1. Bi4Te3S3 [R3m], (0001) surface: r²SCAN+rVV10 surface energy 0.16 J/m²
2. V₆CoSi [#200], (1 1 1) slab, spin-unpolarized: DFT (r2SCAN) surface energy 2.80 J/m²
3. Pb₃SnTe₄ [#221]: r²SCAN+rVV10 density 7.69 g/cm³, energy above competing phases 5 meV/atom, cohesive energy 3.26 eV/atom
4. PaZr2 [P6/mmm]: r²SCAN+rVV10 (remark: the magnetic order is undecided) net magnetic moment 0.00 μB per atom